Computed values

GaSb (space group F-43m) doped with Te to 1.1×10²¹ cm⁻³ (6.25% substitution of Sb), neutral dopant repeated periodically, cell clamped at the dopant-free r2SCAN+rVV10 lattice, SO coupling ignored by TASK on r²SCAN geometries (remark: the same calculation in HSE06 missed its lab check; the sampled k-points may miss some valleys) → upward shift of the absorption onset energy (pristine host, same electron density, uniform neutralising background) 0.744 eV, optical mass m_opt with the donors replaced by host atoms and jellium at the same free-electron count 0.202 m0, bare plasma energy of the jellium-doped host at the same electron density 2.74 eV